Relaxed structures from a DFT study of Mn on In's site at the In core of the perfect 60° dislocation in InP (F-43m)

They can include metastable forms and reference structures, such as a clean host or a free molecule. Learned potentials proposed many of the starting structures, and made any amorphous part.

The defect in the dipole's cell (In287MnP288, charge +2, net moment 6 μB), relaxed in r2SCAN:
576
Lattice="19.6787 -20.5315 -0.9592 23.5939 20.5315 0.4259 0 0 16.707" pbc="T T T"
P 23.929 -3.846 -0.064
In 19.056 -2.968 -0.065
In 26.339 -3.001 -0.058
P 16.709 -3.865 0.046
P 21.712 -7.245 0.124
P 29.037 -7.246 0.135
In 24.117 -6.406 0.09
P 31.417 -3.717 0.058
P 21.515 -17.534 0.218
In 23.974 -16.659 0.204
P 24.133 -14.097 0.226
In 26.578 -13.273 0.231
P 26.625 -10.692 0.194
In 21.79 -9.802 0.201
In 29.057 -9.846 0.218
In 16.911 -6.406 0.21
In 31.456 -6.336 0.182
P 11.434 -0.663 0.237
In 16.896 -16.583 0.28
P 16.979 -14.053 0.344
In 19.38 -13.202 0.266
P 19.389 -10.655 0.264
In 14.633 -9.848 0.396
P 14.559 -7.322 0.397
In 12.066 -3.116 0.437
In 33.904 -2.98 0.434
P 12.25 -10.697 0.538
In 9.82 -6.632 0.645
P 42.103 -0.46 0.607
In 37.908 0.711 0.626
P 7.406 -7.345 0.769
P 9.8 -4.141 0.799
P 38.049 3.181 0.799
In 5.328 -2.945 0.918
P 33.997 -0.418 0.875
In 33.547 4.064 0.946
In 35.87 7.324 0.896
P 33.465 6.563 1.009
P 5.992 -0.451 1.127
In 8.49 0.4 1.118
In 1.302 0.471 1.117
P 31.21 3.126 1.079
In 31.018 10.67 1.113
In 31.694 0.655 1.187
P 9.202 2.888 1.194
In 28.681 7.326 1.186
P 28.626 9.852 1.213
In 11.786 3.607 1.277
In 26.48 3.868 1.347
P 11.774 6.247 1.263
P 26.328 6.411 1.301
In 14.191 7.204 1.32
P 14.205 9.816 1.258
P 21.484 9.815 1.343
In 16.639 10.671 1.327
In 23.884 10.686 1.308
P 23.941 13.244 1.348
P 16.71 13.261 1.333
In 26.335 14.14 1.298
P 16.869 2.959 1.449
P 19.122 6.393 1.383
In 21.527 7.252 1.368
In 19.157 14.087 1.373
P 19.376 16.66 1.444
P 26.519 16.693 1.393
In 21.839 17.545 1.445
P 14.924 -0.539 1.512
P 24.136 2.956 1.465
In 19.28 3.829 1.473
In 17.285 0.411 1.633
P 22.19 -0.457 1.721
P 29.497 -0.437 1.672
In 24.561 0.424 1.711
P 20.285 -3.841 2.042
In 22.669 -2.985 2.002
P 27.652 -3.82 2.073
In 15.51 -2.997 2.123
In 30.088 -2.952 2.12
P 25.363 -7.25 2.193
In 20.493 -6.391 2.208
In 27.784 -6.399 2.214
In 20.371 -16.649 2.314
In 22.947 -13.229 2.317
P 22.989 -10.665 2.293
P 30.274 -10.737 2.321
In 25.41 -9.824 2.277
P 18.113 -7.259 2.298
P 32.714 -7.183 2.3
P 17.941 -17.554 2.362
P 20.529 -14.093 2.351
In 18.199 -9.805 2.36
In 35.176 -6.374 2.447
In 15.826 -13.205 2.455
P 15.816 -10.673 2.482
In 13.368 -6.52 2.5
P 13.239 -3.998 2.493
P 35.31 -3.776 2.468
In 37.83 -2.997 2.541
In 11.047 -9.917 2.647
P 11.01 -7.409 2.716
P 38.452 -0.461 2.744
In 40.998 0.455 2.708
Mn 34.687 0.758 2.843
In 6.267 -6.469 2.872
In 8.726 -3.237 2.903
P 6.327 -3.93 2.993
P 34.575 3.115 3.03
In 36.927 3.995 2.955
P 37.025 6.505 2.983
In 32.27 7.351 3.118
P 9.426 -0.759 3.24
P 2.432 -0.433 3.197
In 4.9 0.471 3.222
In 29.982 3.948 3.191
P 29.901 6.475 3.236
P 32.221 9.864 3.183
P 5.476 2.993 3.252
In 7.985 3.797 3.277
P 8.104 6.375 3.285
In 10.567 7.18 3.336
In 13.002 10.728 3.333
In 27.445 10.706 3.309
P 13.144 2.902 3.418
P 27.682 2.991 3.437
P 15.461 6.384 3.428
In 25.124 7.269 3.393
P 17.861 9.82 3.42
P 25.067 9.82 3.389
In 20.282 10.671 3.433
P 27.466 13.245 3.374
In 22.772 14.109 3.444
In 13.688 0.399 3.51
In 15.591 3.811 3.509
In 22.917 3.84 3.538
P 22.744 6.394 3.458
In 17.887 7.244 3.462
P 20.353 13.239 3.457
P 22.99 16.67 3.523
In 25.415 17.583 3.497
P 20.534 2.97 3.578
In 28.2 0.501 3.72
P 18.556 -0.451 3.763
P 25.854 -0.46 3.806
In 20.935 0.429 3.772
P 11.457 -0.834 3.929
P 23.932 -3.843 4.117
In 19.064 -2.967 4.113
In 26.34 -2.989 4.126
P 16.719 -3.871 4.219
P 21.712 -7.25 4.303
P 29.083 -7.202 4.315
In 24.118 -6.405 4.271
P 31.563 -3.593 4.258
P 21.519 -17.534 4.395
In 23.977 -16.655 4.384
P 24.14 -14.091 4.405
In 26.586 -13.259 4.409
In 19.357 -13.228 4.447
P 19.383 -10.674 4.442
P 26.641 -10.675 4.371
In 21.783 -9.81 4.38
In 29.075 -9.814 4.395
In 16.911 -6.413 4.387
In 31.509 -6.244 4.366
In 16.822 -16.66 4.464
P 16.961 -14.111 4.527
In 14.629 -9.839 4.585
P 14.555 -7.312 4.59
In 12.035 -3.238 4.606
In 34.176 -2.858 4.582
P 12.247 -10.691 4.725
In 9.808 -6.649 4.823
P 42.111 -0.468 4.772
P 7.395 -7.352 4.944
P 34.876 -0.358 4.901
In 37.372 0.479 4.88
P 9.746 -4.154 4.98
P 38.013 2.976 4.977
In 5.347 -2.943 5.11
In 33.489 4.052 5.144
In 35.861 7.33 5.092
P 33.459 6.559 5.192
P 6.051 -0.449 5.303
In 1.305 0.47 5.285
P 31.143 3.153 5.283
In 28.686 7.314 5.331
In 31.014 10.662 5.286
In 8.566 0.399 5.361
P 9.225 2.898 5.367
P 11.778 6.27 5.445
P 14.21 9.825 5.437
P 28.623 9.843 5.377
In 11.804 3.646 5.496
In 26.475 3.863 5.526
P 26.329 6.408 5.472
In 14.2 7.214 5.506
In 21.529 7.254 5.544
P 21.486 9.816 5.519
In 16.642 10.684 5.5
In 23.885 10.689 5.483
P 23.943 13.248 5.524
P 16.708 13.274 5.497
In 19.153 14.111 5.54
In 26.338 14.144 5.475
P 16.872 2.963 5.627
P 24.131 2.955 5.635
In 19.283 3.831 5.647
P 19.124 6.394 5.558
P 19.352 16.686 5.593
P 26.532 16.697 5.573
In 21.825 17.541 5.613
P 14.91 -0.535 5.68
In 17.277 0.414 5.804
P 22.193 -0.457 5.886
P 29.36 -0.43 5.88
In 24.569 0.422 5.852
P 20.284 -3.843 6.221
P 27.679 -3.811 6.243
In 22.667 -2.985 6.179
In 15.498 -3.01 6.277
In 30.119 -2.912 6.285
In 31.435 0.855 6.313
P 25.372 -7.246 6.369
In 20.492 -6.394 6.385
In 27.794 -6.388 6.385
P 17.944 -17.565 6.536
In 20.365 -16.653 6.489
P 20.53 -14.097 6.528
In 22.947 -13.229 6.494
P 22.993 -10.665 6.469
P 30.277 -10.725 6.499
In 18.197 -9.812 6.535
In 25.415 -9.82 6.452
P 18.112 -7.265 6.475
P 32.724 -7.17 6.479
In 15.817 -13.22 6.626
In 35.189 -6.384 6.631
P 15.815 -10.685 6.658
In 13.36 -6.484 6.691
P 13.216 -3.956 6.7
P 35.365 -3.801 6.675
In 37.875 -2.989 6.749
In 11.047 -9.901 6.829
P 11.01 -7.394 6.897
P 38.544 -0.481 6.892
In 40.999 0.445 6.868
In 6.276 -6.455 7.052
In 8.755 -3.183 7.11
In 34.058 0.7 7.098
In 36.973 3.945 7.082
P 6.357 -3.915 7.181
P 34.588 3.173 7.222
P 37.024 6.467 7.156
In 29.938 4.047 7.35
In 32.27 7.368 7.293
P 9.538 -0.744 7.441
P 2.445 -0.434 7.36
In 4.922 0.463 7.398
P 5.485 2.99 7.425
P 29.88 6.551 7.428
P 32.223 9.88 7.362
In 7.994 3.797 7.457
P 8.109 6.378 7.46
In 10.569 7.192 7.522
In 13.004 10.739 7.51
In 27.448 10.713 7.475
P 27.473 13.253 7.549
P 13.155 2.856 7.589
P 27.668 3.004 7.624
P 15.464 6.377 7.607
P 22.746 6.396 7.633
In 17.887 7.244 7.638
In 25.126 7.274 7.564
P 17.862 9.821 7.593
P 25.069 9.825 7.564
In 20.282 10.677 7.606
P 20.349 13.247 7.625
In 22.77 14.113 7.619
In 13.595 0.287 7.678
In 15.577 3.796 7.688
In 22.913 3.841 7.711
P 22.985 16.673 7.693
In 25.413 17.583 7.671
P 20.531 2.971 7.753
P 18.548 -0.45 7.933
In 20.929 0.428 7.935
In 28.081 0.488 7.913
P 25.766 -0.477 7.995
P 23.933 -3.848 8.29
In 19.05 -2.968 8.284
In 26.343 -2.995 8.292
In 24.117 -6.408 8.444
P 16.704 -3.869 8.389
P 31.569 -3.582 8.438
P 26.644 -10.676 8.547
P 21.712 -7.253 8.478
P 29.086 -7.196 8.491
In 31.512 -6.239 8.543
P 21.526 -17.536 8.565
In 16.827 -16.669 8.635
In 23.983 -16.658 8.558
P 24.143 -14.093 8.579
In 26.588 -13.261 8.586
In 19.355 -13.231 8.621
P 19.383 -10.677 8.618
In 21.783 -9.812 8.555
In 29.077 -9.809 8.574
In 16.908 -6.41 8.561
P 11.431 -0.63 8.581
P 16.961 -14.119 8.698
In 14.627 -9.839 8.755
P 14.552 -7.31 8.764
In 12.052 -3.083 8.815
In 34.183 -2.904 8.767
P 12.248 -10.699 8.898
P 42.137 -0.466 8.937
In 9.816 -6.614 9.002
In 37.47 0.443 8.999
P 7.406 -7.335 9.124
P 35.009 -0.434 9.115
P 38.025 2.958 9.143
P 9.795 -4.125 9.164
In 5.335 -2.941 9.289
In 33.466 4.074 9.324
In 35.865 7.319 9.256
P 31.111 3.186 9.434
P 33.453 6.576 9.371
P 6.042 -0.458 9.488
In 8.576 0.389 9.503
In 1.322 0.466 9.457
P 9.223 2.897 9.546
In 28.66 7.363 9.52
In 31.018 10.679 9.465
P 11.78 6.257 9.617
P 14.211 9.823 9.611
P 28.619 9.883 9.559
In 11.803 3.617 9.651
In 26.457 3.875 9.702
P 19.127 6.399 9.737
P 26.32 6.419 9.653
In 14.196 7.21 9.679
In 21.532 7.257 9.721
P 21.485 9.822 9.696
In 16.645 10.674 9.679
In 23.887 10.69 9.661
P 23.939 13.25 9.702
P 16.717 13.259 9.68
In 19.161 14.097 9.723
In 26.336 14.14 9.653
P 16.876 2.964 9.803
P 24.116 2.96 9.816
In 19.285 3.834 9.827
P 19.381 16.664 9.791
P 26.522 16.694 9.751
In 21.842 17.547 9.795
P 14.938 -0.539 9.855
P 29.332 -0.427 10.04
In 17.287 0.418 9.989
In 24.518 0.426 10.041
P 22.156 -0.463 10.066
In 22.657 -2.989 10.347
P 20.275 -3.846 10.391
P 27.672 -3.81 10.417
In 31.418 0.864 10.39
P 25.371 -7.248 10.544
In 15.503 -3.001 10.466
In 30.109 -2.906 10.454
P 22.993 -10.665 10.645
In 25.415 -9.821 10.627
P 18.107 -7.267 10.649
In 20.486 -6.396 10.558
In 27.791 -6.389 10.559
P 17.958 -17.568 10.707
In 20.375 -16.652 10.658
P 20.532 -14.096 10.702
In 22.948 -13.229 10.667
P 30.277 -10.732 10.673
In 18.193 -9.813 10.708
P 32.723 -7.175 10.654
In 15.815 -13.224 10.792
P 15.812 -10.689 10.829
In 35.192 -6.403 10.809
In 13.359 -6.474 10.863
P 13.222 -3.953 10.871
P 35.374 -3.823 10.863
In 37.886 -2.997 10.928
In 11.048 -9.895 10.998
In 41.024 0.441 11.031
P 11.012 -7.389 11.07
P 38.577 -0.492 11.067
In 6.277 -6.448 11.231
In 34.046 0.672 11.233
In 36.964 3.935 11.228
In 8.758 -3.171 11.278
P 37.022 6.457 11.325
P 6.36 -3.912 11.356
P 34.579 3.151 11.383
P 2.441 -0.435 11.545
In 29.908 4.079 11.502
In 32.266 7.377 11.472
P 32.223 9.888 11.54
P 9.521 -0.731 11.63
In 4.918 0.457 11.573
P 5.483 2.986 11.603
In 7.993 3.79 11.631
P 8.109 6.374 11.637
P 29.869 6.579 11.597
In 10.572 7.182 11.692
P 25.07 9.826 11.745
In 13.003 10.733 11.684
In 27.448 10.717 11.669
P 27.475 13.256 11.731
In 13.566 0.271 11.819
P 13.15 2.847 11.757
P 27.658 3.005 11.795
P 15.462 6.37 11.78
P 22.746 6.397 11.814
In 17.884 7.242 11.817
In 25.127 7.275 11.751
P 17.86 9.82 11.777
In 20.281 10.674 11.788
P 20.347 13.245 11.816
In 22.768 14.113 11.801
P 20.534 2.973 11.936
In 15.569 3.787 11.86
In 22.917 3.843 11.901
P 22.981 16.674 11.884
In 25.41 17.583 11.854
P 18.552 -0.45 12.122
In 20.929 0.43 12.13
In 28.053 0.485 12.071
P 25.742 -0.48 12.164
P 23.917 -3.853 12.461
In 19.056 -2.968 12.463
In 26.324 -2.998 12.459
In 24.11 -6.412 12.617
P 16.713 -3.869 12.572
P 31.557 -3.593 12.606
P 21.525 -17.533 12.742
In 23.982 -16.655 12.731
P 26.641 -10.678 12.722
In 21.78 -9.813 12.73
In 29.076 -9.818 12.748
P 21.705 -7.254 12.652
P 29.08 -7.205 12.665
In 16.91 -6.408 12.737
In 31.505 -6.252 12.718
In 16.844 -16.659 12.798
P 24.142 -14.091 12.754
In 26.588 -13.262 12.758
In 19.358 -13.228 12.795
P 19.381 -10.674 12.793
P 11.415 -0.631 12.765
P 16.962 -14.112 12.869
In 14.629 -9.836 12.925
P 14.555 -7.31 12.933
In 34.169 -2.944 12.945
In 12.056 -3.083 12.981
P 12.248 -10.691 13.067
P 42.129 -0.47 13.118
In 37.489 0.469 13.138
In 9.818 -6.612 13.176
P 35.048 -0.475 13.243
P 7.407 -7.335 13.3
P 9.796 -4.123 13.334
P 38.039 2.972 13.296
In 35.865 7.331 13.417
In 5.341 -2.941 13.463
In 33.478 4.07 13.484
P 33.459 6.573 13.543
In 1.315 0.47 13.634
P 31.098 3.246 13.571
In 31.018 10.68 13.644
P 6.032 -0.455 13.673
In 8.567 0.385 13.694
P 9.217 2.893 13.728
In 28.674 7.339 13.719
P 28.625 9.864 13.746
In 11.799 3.607 13.817
P 11.779 6.248 13.791
P 26.326 6.412 13.837
P 14.21 9.814 13.784
In 23.885 10.689 13.84
In 26.338 14.142 13.833
In 26.483 3.868 13.894
P 19.123 6.393 13.914
In 14.195 7.202 13.85
In 21.528 7.253 13.9
P 21.486 9.816 13.874
In 16.64 10.677 13.862
P 23.942 13.248 13.88
P 16.704 13.268 13.876
In 19.15 14.102 13.909
P 26.529 16.694 13.929
P 14.922 -0.546 14.029
P 16.869 2.959 13.979
P 24.136 2.96 14.003
In 19.278 3.829 14.005
P 19.35 16.676 13.999
In 21.823 17.542 13.982
P 29.306 -0.444 14.182
In 17.271 0.411 14.166
In 24.545 0.427 14.237
P 22.177 -0.458 14.254
In 31.412 0.859 14.281
In 22.663 -2.986 14.529
P 20.28 -3.843 14.572
P 27.641 -3.827 14.583
In 15.504 -3 14.642
In 30.065 -2.932 14.6
P 25.358 -7.255 14.718
In 20.49 -6.393 14.736
In 27.778 -6.405 14.73
In 20.378 -16.648 14.836
In 22.949 -13.23 14.842
P 22.988 -10.667 14.82
P 30.273 -10.742 14.85
In 25.409 -9.828 14.802
P 18.109 -7.261 14.827
P 32.714 -7.194 14.827
P 17.95 -17.55 14.889
P 20.531 -14.092 14.878
In 18.195 -9.808 14.884
In 15.816 -13.217 14.961
P 15.814 -10.684 15
In 13.362 -6.487 15.034
In 35.17 -6.382 15.004
P 13.226 -3.968 15.036
P 35.295 -3.783 15.105
In 37.827 -3.011 15.14
In 11.05 -9.904 15.173
P 11.012 -7.398 15.244
P 38.535 -0.482 15.242
In 41.044 0.453 15.208
In 34.005 0.665 15.263
In 6.278 -6.453 15.407
In 36.966 3.959 15.358
P 6.364 -3.915 15.53
In 8.764 -3.181 15.452
P 34.601 3.115 15.54
P 37.017 6.475 15.491
In 32.273 7.37 15.647
P 2.416 -0.432 15.727
In 4.882 0.467 15.737
In 29.975 4.019 15.728
P 32.225 9.88 15.715
P 9.541 -0.743 15.827
P 5.475 2.988 15.78
In 7.984 3.796 15.803
P 8.103 6.375 15.814
P 29.893 6.529 15.792
In 27.449 10.712 15.847
P 13.146 2.847 15.933
In 10.569 7.175 15.863
In 25.125 7.275 15.927
P 25.07 9.825 15.921
In 13.002 10.718 15.856
P 27.476 13.252 15.908
In 13.578 0.28 16.005
P 27.7 2.988 15.986
In 15.569 3.788 16.036
P 15.458 6.37 15.957
P 22.745 6.395 15.991
In 17.881 7.237 15.992
P 17.86 9.814 15.952
In 20.28 10.667 15.963
P 20.35 13.237 15.987
In 22.769 14.108 15.976
In 25.407 17.583 16.023
P 20.533 2.97 16.111
In 22.916 3.84 16.076
P 22.984 16.669 16.056
P 18.555 -0.451 16.294
In 20.933 0.429 16.309
In 28.124 0.468 16.276
P 25.797 -0.476 16.36
